DFT results

* ceria (CeO2), substitutional carbon impurity at the oxygen site: DD-RSH-CAM (remark: a charge may not be stable; r2SCAN misplaces the host's 4f levels) trap level E_t − E_v (+/4+) 3.46 eV, trap depth E_c − E_t (+/4+) 1.67 eV